First-principles data

- Hf<sub>2</sub>CS MAX phase: r²SCAN+rVV10 mass density 11.30 g/cm³, cohesive energy E<sub>c</sub> 7.57 eV per atom, density of states at the Fermi energy 0.143 per eV per atom